Computed values

PBE+D3(BJ) predicts that Al3GaB4N4As4 (P-6m2) (remark: doubtful: the cell and its end members may not have kept one structure) has an excess enthalpy over a mechanical mixture of P6̄m2 AlBNAs and P6̄m2 GaBNAs of -0.876 meV atom⁻¹. PBE+D3(BJ) predicts that AlGaB2N2As2 (Pmm2) has an excess enthalpy over a mechanical mixture of P6̄m2 AlBNAs and P6̄m2 GaBNAs of -1.186 meV atom⁻¹.